Simulation summary

Ga₂Rh₄O₉ (P3̄c1) | HSE06 hybrid DFT | magnetic moment: 0.00 μB/atom
ScZr₃Ru₄ (Im3̄m), wavelength: 1550, thickness: 10 | r2SCAN, for the best-conducting or the mean polarisation (remark: above a zero of ε1 at 0.97 eV that is too damped to count) | energy of the lowest plasmon for the best-conducting or the mean polarisation: 11.59 eV
cobalt monoboride (Cmcm) | r2SCAN meta-GGA | theoretical band gap: 0.00 eV [observed: CoB (Pnma): band gap 0 eV (a metal, no gap)]
Cd₃InAsSe₂S (Pmm2) | r2SCAN meta-GGA | magnetic moment: 0.00 μB/atom
LiBiTe₂ (Fd3̄m) | r2SCAN+rVV10 | shear modulus: 21 GPa | Young's modulus: 52 GPa
LiNbIrGa (F-43m) | r2SCAN+rVV10 | bulk modulus: 188 GPa
Y4Cr2NbSbO14 (P2221) | r2SCAN+U (remark: the magnetic order is undecided) | magnetic moment: 0.27 μB/atom
chalcopyrite zinc silicon arsenide | r2SCAN+rVV10 with independent particles and HSE06's gap | spread of the onset of absorption between polarisations: 0.13 eV | electronic permittivity by independent particles: 10.36 | limiting solar efficiency of a film 500 nm thick: 13.1 % | absorption coefficient at 589 nm: 0.10 per μm [observed: electronic permittivity 10.475 (along c)]